The reaction MoCl5 → MoCl4* + Cl* at a full inhibitor layer of benzoic acid (bound by PhCOOH → C7H5O2* + ½ H2; 5.6 per nm²) on bare TiN(100) surface (1.78 nm² periodic slab, gas held at 10 Pa) was studied in transition-state theory on optB88-vdW//r2SCAN+rVV10 (remark: not checked against measurements; a surface atom is drawn up, over an unknown barrier; each molecule is taken to wait as the bound ion; from a constrained structure, not a true saddle; with estimated vibrations), where its log10 of the reaction probability per surface collision at 400 °C equals -39.0.